formula & symmetry & method & valence spin splitting [meV] & valence spin splitting coefficient α [eV Å] & conduction spin splitting [meV] & conduction spin splitting coefficient α [eV Å] \\
\hline
K6SnI8 & Fm-3m & r2SCAN + SOC & 0.00 & 0.00 & 0.00 & 0.00 \\
Mo2SBr2 & Cmcm & r2SCAN + SOC & 0.00 & 0.00 & 0.00 & 0.00 \\